First-principles data

PBE predicts that a freestanding sheet of SnSSe (+1.5% biaxial strain in its plane) (remark: doubtful) has an ionization potential of 6.23 eV.
SevenNet-l3i5 (machine-learned potential) gives PtNi$_3$Ge$_2$Si$_2$ [Pm] an isotropic shear modulus μ (Hill approximation) of 43.16 GPa and a VRH Young's modulus of 118.0 GPa.